Computed values

[DFT (r2SCAN)] Mg2CdZnSe4 (R3m): electron effective mass = 0.24 electron masses
[hybrid DFT (HSE06)] SrAl2TiO6 (R-3): electron effective mass = 2.39 electron masses
[DFT (PBEsol)] FrRb3I4 (Cmmm): electron effective mass = 0.32 electron masses
[vdW-DF-cx] BaCa2S3 (P-3m1): electron effective mass = 0.42 electron masses
[DFT (r2SCAN)] CaPbF6 (R-3): electron effective mass = 1.04 electron masses
[SCAN] K2Na2SnO4 (C2/m): electron effective mass = 0.38 electron masses
[DFT (r2SCAN)] Mg4Zn3O7 (I4/mmm): electron effective mass = 0.39 electron masses
[r²SCAN+SOC] YNaSSe (Cmmm): electron effective mass = 0.47 electron masses
[vdW-DF2] Pb4HgS2Se3 (R3m) (remark: doubtful: the gap is so narrow that the bands may be inverted): electron effective mass = 0.13 electron masses
[DFT (PBEsol)] MgCd4Te2Se3 (P1): electron effective mass = 0.08 electron masses
[DFT-LDA] KTlCu2Cl4 (I222): electron effective mass = 3.09 electron masses
[SOGGA] Sr2Hf3O8 (C2/m) (remark: doubtful): electron effective mass = 1.35 electron masses
[DFT (PBEsol)] RbMgAsBr5Cl (P1): electron effective mass = 1.38 electron masses
[r²SCAN+rVV10] Mg3BN3 (P4/mmm): electron effective mass = 0.29 electron masses
[DFT (PBEsol)] AgAlSiSe4 (I-4): electron effective mass = 0.22 electron masses
[DFT (PBEsol)] Cd2GeO4 (I-42m): electron effective mass = 0.25 electron masses; vs measured: Cd2GeO4 (amorphous): electron mass = 0.33 m_e
[vdW-DF-C09] ordered MgSe0.4Te0.6 (I-4m2): electron effective mass = 0.18 electron masses
[DFT (PBEsol)] LiBiTe2 (R-3m): electron effective mass = 0.15 electron masses
[GLLB-SC] XeBr2 (I4/mmm) (remark: doubtful): electron effective mass = 0.97 electron masses
[HISS+SOC] CdIn2SnAs4 (I-42m): electron effective mass = 0.04 electron masses
[DFT (r2SCAN)] La2Hf2O7 (C2/m): electron effective mass = 0.53 electron masses
[DFT-LDA] TiHf2O6 (P-31m) (remark: doubtful): electron effective mass = 1.30 electron masses
[r²SCAN+rVV10] LiInGe2O6 (R3): electron effective mass = 0.28 electron masses
[BEEF-vdW] MgZnSeTe (Cc): electron effective mass = 0.14 electron masses